Simulation summary

Crystal	System	Theory	Remark	Al 2p3/2 CLS relative to the substrate component [eV]
clean amorphous Al2O3	surface Al atom (bonded to 3 O, and to C of the adsorbate; 0.2 Å below the adsorbate-free surface's top heavy atom) beside reacted AlMe3 (split into C2H6Al (on Al and O) and CH3 (on Al)), coverage 0.90 per nm²	PBEsol ΔSCF on r2SCAN+rVV10 geometries	its lab check passed, but had no case like this; one small patch, and a learned potential made the glass; other products may be lower	0.37